Calculated properties

Calculations on Na3Fe4O8 (space group P-4) with r²SCAN yield a crystal density of 3.45 g/cc, a decomposition energy (negative if stable) of 55 meV atom⁻¹ and an E_coh of 4.65 eV atom⁻¹.